{"formula": "SnMgCe", "sg": "Pnma", "xc": "r2SCAN", "per-atom electron population of the occupied Ce(5d) states": 2.3, "DOS-weighted average of E − E_F over occupied Ce 5d states [eV]": -1.93, "per-atom electron population of the occupied Ce(4f) states": 1.2, "DOS-weighted average of E − E_F over occupied Ce 4f states [eV]": -0.59, "per-atom electron population of the occupied Sn(5s) states": 1.5, "DOS-weighted average of E − E_F over occupied Sn 5s states [eV]": -7.73}
{"formula": "V₂Cu₃Bi₄O₁₄", "sg": "P1̄", "xc": "r²SCAN+U", "largest on-site spin moment (sphere-integrated) [μ_B]": 0.68}